- Cu2HgAl2S5 (No. 8), Cm order with 53% unlike pairs: PBEsol ΔE relative to the Cm ordered structure (68% unlike pairs) 49.52 meV per atom